Calculated properties

According to DFT-r2SCAN, chlorine interstitial migration in zinc-blende ZnS (path: the lowest for long-range travel, charge -1) (remark: it may have changed its form; not checked against measurements) has a minimum hopping barrier among orientations at ε_biaxial = +2% in the (001) plane of 0.404 eV.
According to DFT-PBEsol, the band of the antisymmetric Sn-H stretch of SnH2 bonded to Ge (one mode per cell) at the reacting site after the step SnH4(g) → SnH3* + H* (at neighbouring atoms of two dimers in one row (bare Si and bare Ge)) on bare Si(001)-2×1 (cell area 2.4 nm²) (remark: not checked against measurements; the product may have lower forms; rough, from few k-points) has an IR band intensity per simulation cell (sum over both field directions parallel to the surface) of 280 km/mol.
According to DFT-r2SCAN, La on Ni's site in amorphous Ni50Zr50 (mean over sites) (remark: not checked against measurements; a learned potential made the glass; only 2 sites gave a value) has a substitution energy with bulk La and bulk Ni as reference states of 2.69 eV.
According to r2SCAN+rVV10, a gain peak (mostly the O-H stretch of hydrogen-bonded OH bonded to Hf and Si) in the infrared difference spectrum (after less before, reacting groups only, field normal to the surface, 20 cm-1 line width) of the step O-HfCl3* + H2O2 → O-HfCl2(OOH)* + HCl (earlier: HfCl4 binds at O-H and loses Cl as HCl) on (101)-oriented alpha-cristobalite SiO2 with 4.9 Q3 Si-OH surface sites per nm² (cell area 1.6 nm²) (remark: such values missed their lab check in r2SCAN+rVV10; the product may have lower forms) has a harmonic frequency ω of 3496 cm-1.
At the G0W0@ωB97X-D3(BJ)//ωB97X-D3(BJ) level, gaseous Ni(vtms)(CO)2 (name: dicarbonyl(vinyltrimethylsilane)nickel) (remark: not checked against measurements) shows a binding energy of occupied level 13, counted from the highest, with levels of like energy grouped of 15.0 eV, a binding energy of occupied level 14, counted from the highest, with levels of like energy grouped of 15.9 eV, a binding energy of occupied level 15, counted from the highest, with levels of like energy grouped of 16.1 eV, a binding energy of occupied level 16, counted from the highest, with levels of like energy grouped of 19.0 eV, a binding energy of occupied level 17, counted from the highest, with levels of like energy grouped of 19.0 eV and a binding energy of occupied level 18, counted from the highest, with levels of like energy grouped of 22.0 eV.
At the HSE06 on r2SCAN geometries level, an O atom (bonded to 1 Ga and 3 Zn; 2.92 Å from the defect) at interstitial H (charge +1; as a hydroxyl; nearest metals Ga at 2.4 Å, Zn at 2.6 Å, Zn at 2.7 Å, In at 2.7 Å and Ga at 3.0 Å) in non-crystalline In–Ga–Zn oxide with [In]:[Ga]:[Zn] = 2:1:3 (remark: such values missed their lab check; a learned potential made the glass; the sign means little, as η is near 1) shows a ¹⁷O NMR quadrupolar coupling parameter C_Q of -2.05 MHz.
According to PBEsol on r2SCAN+rVV10 geometries, a shorted capacitor of polar (Pca21) HfO2 (001) between O-ended RuO2(100) electrodes (8 cation planes thick, rutile RuO2 strained to fit the film, abrupt single-domain model, polarization counted from cubic fluorite, polarized from bottom to top, with one O moved from the film's outermost layer into the electrode at the top interface, one per 79 Å², neutral cell) (remark: the same calculation in r2SCAN+rVV10 missed its lab check; an electrode reconstructed; an energy is sensitive to spin) has an energy change on moving that oxygen atom into the electrode of 5.32 eV.
According to ωB97M-V/C-PCM//B3LYP-D4, In–O bond cleavage in InCl2(H2O)-OIn(OH)2(H2O) (a cluster model of In2O3) by HF2⁻ in aqueous solution (3 extra explicit H2O, [etchant] = 1 M, incoming ligand coordinates to the metal first) (remark: this method missed its lab check; includes the metal's uptake of water; the metal may hold too few waters; forms with a further bridge, which can be much lower, were left out) has a Gibbs free energy of association of the separated reactants into the reactant complex at 25 °C of -85.1 kJ/mol, a Gibbs free energy of the first transition state (In-F bond formation) relative to the separated reactants at 25 °C of -80.1 kJ/mol, a Gibbs free energy of the first intermediate (bond intact, new non-water ligand on the metal) relative to the separated reactants at 25 °C of -110.3 kJ/mol, a Gibbs energy at 25 °C of the second transition state, where the indium–fluorine bond forms, referenced to infinitely separated reactants of -83.4 kJ/mol, a Gibbs free energy change at 25 °C from the separated reactants to the second intermediate, with the bond intact and a new non-water ligand on the metal center of -125.3 kJ/mol and a free energy at 25 °C of the third activated complex (2 hydrogen transfers) with the separated reactants taken as zero of -83.1 kJ/mol.
According to RPBE ΔSCF on r2SCAN+rVV10 geometries, a Co atom (in C3CoNO4; bonded to N, 2 C and O, and to Ir of the surface) of reacted Co(CO)3(NO) (split into C2CoNO3 (on Ir) and CO (on Ir and O)) on (2×2) phase of fcc-site O on Ir(111) at 1/4 ML coverage (coverage 0.98 × 10¹⁴ cm⁻²) (remark: not checked against measurements; other products may be lower; less sure for a transition metal in a compound) has a work-function-corrected Co 2p3/2 binding-energy shift (φ of the adsorbate-free surface added) relative to Co coordinated by N and 3 C in the free Co(CO)3(NO) molecule of -3.17 eV.
According to HISS, substitutional indium (In_Si) near the interface in an amorphous SiO2-on-InGaZnO4 stack, both layers amorphous (site in the amorphous SiO2 film, 2.1 Å off interface 1, CN = 4 (O)) (remark: one site in one model; includes a wider rearrangement of the stack; involves a charge at which the stack's own anions bond to each other; not converged with the cell's size; its depth differs with its charge; the same calculation in HSE06 missed its lab check) has a (+1/-1) charge transition level above the a-InGaZnO4 VBM of 1.76 eV.
According to HSE06 + transition-state theory with a kT/h prefactor, a Si dangling bond (backed by three Si, a model of the Pb1 centre) near the interface of Si4O5N2 on (001)-oriented Si (1.0 Å into the Si from interface 2, total charge +1, reaction: Si-H → H in one of that atom's back bonds) (remark: one path at one site in one model; the bonds that change differ from those named; this method missed its lab check) has a log10 kr (s⁻¹, ZPE-corrected, T = 125 °C) of 7.9 and a log10 kr (s⁻¹, ZPE-corrected, T = 400 °C) of 10.2.
At the r2SCAN+rVV10 level, the reaction Si-H + HCl → Si-Cl + H2 of one molecule with one Si-H bond in silicon-rich amorphous SiN:H containing 13 at.% hydrogen (modeled as Si52N56H16) (at one 1.49 Å bond picked as typical, with the attacked Si bonded to 1 H, 1 N and 2 Si, and the leaving H to 1 Si, with the molecule beside it, before it reacts) (remark: the glass is a bond-switching model) shows a d(Si–H) between the attacked and leaving atoms of 1.48 Å, a Si–Cl distance (attacked atom to the molecule's Cl) of 3.90 Å, a r(Cl_mol···H_transferred) of 1.31 Å and a H(leaving)–H(transferred) distance of 2.97 Å.
According to r2SCAN on HSE06 geometries, lithium replacing aluminum in w-AlN (charge -1, spin 1/2, about C3v symmetry, nucleus: Li with 4 N at 1.95 to 2.37 Å, part of the defect, 2.37 Å from the atom with the most spin) has a ⁷Li Fermi contact coupling A_iso of -5.53 MHz, an anisotropic ⁷Li hyperfine constant b (A∥ = a + 2b) of 2.18 MHz, a ⁷Li quadrupolar coupling constant CQ of -0.40 MHz and a net spin within the atom's Voronoi cell of 0.016 electrons.
According to optB88-vdW//rev-vdW-DF2, the H-transfer step from adsorbed CH2CHCH to the Pt(111) surface, CH2CHCH* → CH2CHC* + H* (remark: not checked against measurements) has a reaction energy for separately adsorbed reactants and products of -0.01 eV.
According to r2SCAN+rVV10, Sc- and H-doped o-Hf0.5Zr0.5O2 (Pca2₁), Sc on 6.25% of cation sites and H on 3.12% of anion sites (zero stress, single Hf15Zr15Sc2O62H2 SQS, homogeneous polarization switching via the tetragonal phase) (remark: not checked against measurements) has a ΔEsw (switching barrier) of 58.7 meV per formula unit, an energy offset of the reversed-polarization state from the starting state, without dopant migration of 7.4 meV per formula unit and a ½ΔP on switching, c-axis component of 51.3 μC/cm2.
According to RPBE, W_Co at the Σ3 (112)[1-10] STGB in fluorite-structured CoSi2 (solute coverage of one atom per 1.04 nm²) (remark: not checked against measurements) has a segregation energy from its most stable form, off the lattice sites beside an empty Co site, in bulk CoSi2 (negative if bound) (most stable site) of -1.09 eV.
At the DFT-HSE06 level, oxygen vacancy with incorporated fluorine near the interface between amorphous Al2O3 and the amorphous SiO2 beneath it (z = 2.1 Å into amorphous Al2O3, with z = 0 at interface 1) (remark: one site in one model; includes a wider rearrangement of the stack; not checked against measurements) shows a binding energy of F relative to interstitial F at 5.1 Å into the amorphous Al2O3, positive for bound, EF at the a-Al2O3 CBM of -0.13 eV.
At the DD-PBE0 on HSE06 geometries level, La on Hf's site next to W on Hf's site in monoclinic HfO2 (space group P21/c) (charge -2, spin 3/2, about C1 symmetry, nucleus: Hf with 7 O at 2.01 to 2.25 Å, 3.87 Å from the atom with the most spin) (remark: hardly checked against measurements for such a metal; the isotropic part lacks core polarization) shows an A_iso(¹⁷⁷Hf) of 5.21 MHz and a ¹⁷⁷Hf anisotropic hyperfine parameter b (A∥ = a + 2b) of -0.34 MHz.
According to RPBE//r2SCAN+rVV10, initially unpassivated GaAs(110) with oxygen adsorbed to an areal density of 26.6 atoms/nm² (1.35 nm² surface cell) (remark: a rebuilt layer, which a real surface needn't reach; r2SCAN+rVV10 missed its lab check on level shifts) has a shift of the vacuum level from the unmodified surface, relative to the potential deep in the slab of -0.05 eV.
According to r2SCAN on HSE06 geometries, Hf on Zr's site next to Mg on Zr's site in monoclinic ZrO2 (space group P21/c) (charge -1, spin 1/2, about C1 symmetry, nucleus: O with 1 Hf at 2.05 Å and 2 Zr at 2.08 to 2.21 Å, 2.68 Å from the atom with the most spin) (remark: this charge is never the stable one; the sign means little, as η is near 1) has a ¹⁷O quadrupole coupling constant of -1.48 MHz.
According to DD-PBE0 on HSE06 geometries, substitutional niobium in diamond (C) (charge 0, spin 1/2, about D2d symmetry, nucleus: C with 4 C at 1.54 to 1.56 Å, 2.96 Å from the atom with the most spin, mean of 4 alike) has a ¹³C isotropic hyperfine parameter a_iso of -1.54 MHz, a dipolar part of the ¹³C hyperfine interaction, (A∥ − A_iso)/2 of 0.55 MHz and a net spin within the atom's Voronoi cell of 0.000 electrons.
According to r2SCAN+rVV10, the reaction Si-CH3 + H2S → Si-SH + CH4 of one molecule with one Si-CH3 bond in porous organosilicate glass (SiCOH) with two methyl groups to three Si (modelled as Si27C18O45H54) (at one 1.84 Å bond picked as typical, with the attacked Si bonded to O at 1.62, O at 1.62, O at 1.64 and C at 1.84 Å, and the leaving C to H at 1.09, H at 1.09, H at 1.09 and Si at 1.84 Å at angles of 111°, 111° and 111° to the bond, in the product) (remark: the glass is a bond-switching model) has an atoms-in-molecules (AIM) charge on the Si undergoing attack of 3.14 e and a QTAIM charge of the molecule's S atom of -0.66 e.
According to r2SCAN+rVV10, the band of the antisymmetric Zn-O stretch of O bonded to Al and two Zn (mixed with the skeletal bend at Al bonded to two Cl and two O; one mode per cell) at the reacting site before the step O-H* + O-AlCl2* → (O)2AlCl* + HCl (earlier: AlCl3 monomer binds at O-H and loses Cl as HCl) on amorphous InGaZnO4 surface model (OH coverage = 6.9 nm⁻²) (cell area 1.2 nm²) (remark: one small patch, and a learned potential made the glass; other bonds also changed, which the equation doesn't show) has an avg. bond length (stretching bonds) of 1.944 Å, a Cartesian interatomic force constant along the bond of 7.3 eV/Å² and a weight of the assigned motion in the band of 47 %.
At the DFT-r2SCAN level, V_OH defect (one H inside an O vacancy) in a-In-Al-Zn-O with In:Al:Zn = 3:1:2 (remark: a learned potential made the glass; not checked against measurements; in r2SCAN it would probably ionise first at some sites) shows a σ(Ea,min) over sites for a single metal-to-metal H hop, q = +1 of 0.57 eV and a σ over sites of the lowest single-hop barrier for metal-bonded H to hydroxyl, charge +1 of 0.38 eV.
At the BEEF-vdW on rev-vdW-DF2 geometries level, an ordered monolayer of the phosphonic acid C18H39O3P (R-PO(OH)2 → RPO3H* + H*, R = octadecyl, H* on a surface anion) on pristine GaN(10-10) (Γ = 2.43 molecules nm⁻², 2/cell) (remark: this kind of calculation missed its lab check; such changes were mostly too negative; protons moved, so the layer isn't quite the equation's product) shows a vacuum level shift ΔE_vac on coating, excluding band bending of 0.83 eV.
According to HSE06 ΔSCF on r2SCAN+rVV10 geometries, a surface O atom (bonded to H and Si, and to Zr of the adsorbate; donating an H bond to O; 0.1 Å above the adsorbate-free surface's top heavy atom) beside intact adsorbed Zr(NMe2)4 on OH-covered 4H-SiC (0001) face (one OH per topmost silicon atom) (coverage 1.02 × 10¹⁴ cm⁻²) (remark: its lab check passed, but had no case like this; an idealized termination; at best metastable, as a reacted form is lower) has a BE(O 1s) relative to E_vac of the surface prior to adsorption (single-line experimental calibration) of 536.87 eV.
At the r2SCAN+rVV10//rev-vdW-DF2 level, the transfer of CH3N(CH3)CH2C(CH3)O from adsorbed Ni(CH3N(CH3)CH2C(CH3)O) onto the Al-terminated NiAl(100) surface leaving Ni as an adatom (remark: the same calculation in rev-vdW-DF2 missed its lab check; an earlier saddle may be higher) shows a transition-state energy relative to the adsorbed reactant of 0.56 eV.
At the DFT-r2SCAN level, Sc/W co-substituted ZrO2 (monoclinic, P21/c) with cation fractions of 12.5% and 6.25%, respectively (cell and ions relaxed to zero stress, single Zr26Sc4W2O64 SQS cell) (remark: not checked against measurements) shows an ε∞ (mean) of 4.95.
At the ωB97M-V with measured sublimation enthalpies and rev-vdW-DF2's formation energy of the solid level, the net reaction Co(CO)4(g) + 2SiH3Cl(g) = CoSi(s) + SiCl2(g) + 4CO(g) + 3H2(g) (remark: this method missed its lab check) shows a reaction enthalpy ΔH at T = 298 K of 0.05 eV.
At the r2SCAN+rVV10 level, Sb4 cluster adsorbed on clean RuAl(110) (best structure from the search, no reaction with the substrate) (remark: this method missed its lab check; the program warned about an electronic state; the slab's magnetism may be an artefact) shows a binding energy per atom relative to isolated adatoms (positive = bound) of 0.02 eV, a dissociation energy for loss of one atom as an isolated adatom of 0.07 eV, a mean adsorption energy per atom relative to free atoms (positive = exothermic) of 4.36 eV and a dissociation energy into adsorbed 2-atom and 2-atom clusters of 0.01 eV.
According to rev-vdW-DF2, SiH3CH3 on the Si-terminated (110) surface of Mo3Si precovered with 7.4 Br/nm² (surface cell area 1.35 nm²) (remark: this method missed its lab check on clean surfaces) has an adsorption energy ΔE_ads (exothermic negative) of -0.23 eV.
According to ωB97M-V/C-PCM//B3LYP-D4, aqueous H2O2/NH3 oxidation of the Si-H bond, with Si(OSiH3)2(SiH3)-H as a cluster model of the native oxide of silicon (1 mol dm⁻³ preassociated etchant, 3 further water molecules treated explicitly, oxidation in more than one elementary step) (remark: this method missed its lab check; probably too high, as this functional overestimates saddles with a long O-O bond) has a largest free energy barrier at 25 °C measured from the reactants or any preceding minimum of 89.4 kJ/mol and a decadic logarithm of the Eyring–Polanyi rate per bond in s⁻¹ at 25 °C with the pre-formed etchant complex at 1 mol dm⁻³ of -2.9.